formula, functional, remark, result
FeP2(010) on hexagonal MoTe2(0001), r2SCAN+rVV10 with HSE06 band edges, -, valence band step from MoTe2 to FeP2 -0.915 eV; conduction band step from MoTe2 to FeP2 -0.509 eV
CdF2(111) on Na3PaF8(112), r2SCAN+rVV10 with HSE06 band edges, -, valence band step from Na3PaF8 to CdF2 0.592 eV; conduction band step from Na3PaF8 to CdF2 -0.491 eV
P-3m1 TiS2(0001) on P4/nmm NaMgAs(001), r2SCAN+rVV10 with HSE06 band edges, -, valence band step from NaMgAs to TiS2 -0.329 eV; conduction band step from NaMgAs to TiS2 -1.47 eV
I4/mcm TlInSe2(100) on R-3m NaTmS2(0001), r2SCAN+rVV10 with HSE06 band edges, 4f levels left out, valence band step from NaTmS2 to TlInSe2 -0.909 eV; conduction band step from NaTmS2 to TlInSe2 -3.13 eV
AlGaN2(100) [wurtzite (11-20)] on CaMoO4(001), r2SCAN+rVV10 with HSE06 band edges, -, valence band step from CaMoO4 to AlGaN2 1.93 eV; conduction band step from CaMoO4 to AlGaN2 1.50 eV
"BaSnO3(110) on cubic CdSe(110), lattice match 2", r2SCAN+rVV10 with HSE06 band edges, -, valence band step from CdSe to BaSnO3 -2.08 eV; conduction band step from CdSe to BaSnO3 -0.887 eV
"LiI(100) on SnO2(100), lattice match 3", r2SCAN+rVV10 with HSE06 band edges, -, valence band step from SnO2 to LiI 2.45 eV; conduction band step from SnO2 to LiI 4.56 eV
I4/mmm Ba2SnO4(001) on F-43m NbFeSb(100), r2SCAN+rVV10 with HSE06 band edges, -, valence band step from NbFeSb to Ba2SnO4 -2.54 eV; conduction band step from NbFeSb to Ba2SnO4 0.628 eV
HfSe2(0001) on hexagonal GaN(0001)A, r2SCAN+rVV10 with HSE06 band edges, -, valence band step from GaN to HfSe2 2.58 eV; conduction band step from GaN to HfSe2 0.383 eV
SrIn2P2(10-10) on InP(110), r2SCAN+rVV10 with HSE06 band edges, -, valence band step from InP to SrIn2P2 1.44 eV; conduction band step from InP to SrIn2P2 1.06 eV
ilmenite-type CaSnO3(10-14) on ZnSe(110), r2SCAN+rVV10 with HSE06 band edges, -, valence band step from ZnSe to CaSnO3 -2.19 eV; conduction band step from ZnSe to CaSnO3 0.272 eV
AlNbO4(001) on WSe2(0001), r2SCAN+rVV10 with HSE06 band edges, -, valence band step from WSe2 to AlNbO4 -3.00 eV; conduction band step from WSe2 to AlNbO4 0.705 eV
GaP(110) on HgCdTe2(100) [zincblende (110)], r2SCAN+rVV10 with HSE06 band edges, -, valence band step from HgCdTe2 to GaP -0.0606 eV; conduction band step from HgCdTe2 to GaP 1.72 eV
GeSb2Te4(0001) on CaMg2Bi2(0001), r2SCAN+rVV10 with HSE06 band edges, -, valence band step from CaMg2Bi2 to GeSb2Te4 -0.919 eV; conduction band step from CaMg2Bi2 to GeSb2Te4 -1.26 eV
NbBO4(110) on monoclinic Al2O3(100), r2SCAN+rVV10 with HSE06 band edges, -, valence band step from Al2O3 to NbBO4 -1.09 eV; conduction band step from Al2O3 to NbBO4 -3.43 eV
I-42d CuInSe2(110) on P31c Ge3N4(10-10), r2SCAN+rVV10 with HSE06 band edges, -, valence band step from Ge3N4 to CuInSe2 0.616 eV; conduction band step from Ge3N4 to CuInSe2 -2.47 eV
P63/mmc LiO(10-10) on P-4m2 AlInP2(100) [zincblende (110)], r2SCAN+rVV10 with HSE06 band edges, -, valence band step from AlInP2 to LiO -0.0365 eV; conduction band step from AlInP2 to LiO 2.14 eV
InS(010) on BaCu4S3(011), r2SCAN+rVV10 with HSE06 band edges, -, valence band step from BaCu4S3 to InS -0.932 eV; conduction band step from BaCu4S3 to InS 0.0894 eV
Ba3As2O8(01-12) on CuGaS2(101), r2SCAN+rVV10 with HSE06 band edges, -, valence band step from CuGaS2 to Ba3As2O8 -2.62 eV; conduction band step from CuGaS2 to Ba3As2O8 1.46 eV
F-43m ZnSe(111)A on P-3m1 La2O3(0001), r2SCAN+rVV10 with HSE06 band edges, -, valence band step from La2O3 to ZnSe 2.06 eV; conduction band step from La2O3 to ZnSe -0.877 eV
AlGa3N4(010) [wurtzite (11-20)] on Ba2MgWO6(111), r2SCAN+rVV10 with HSE06 band edges, -, valence band step from Ba2MgWO6 to AlGa3N4 1.20 eV; conduction band step from Ba2MgWO6 to AlGa3N4 0.642 eV
R-3m RbHoO2(0001) on I4/mmm Ba2SnO4(001), r2SCAN+rVV10 with HSE06 band edges, 4f levels left out, valence band step from Ba2SnO4 to RbHoO2 2.71 eV; conduction band step from Ba2SnO4 to RbHoO2 3.35 eV
Rb2HgO2(001) on cubic SrZrO3(100), r2SCAN+rVV10 with HSE06 band edges, -, valence band step from SrZrO3 to Rb2HgO2 -1.16 eV; conduction band step from SrZrO3 to Rb2HgO2 -2.61 eV
NaF(100) on GaF3(01-12), r2SCAN+rVV10 with HSE06 band edges, -, valence band step from GaF3 to NaF 4.95 eV; conduction band step from GaF3 to NaF 6.03 eV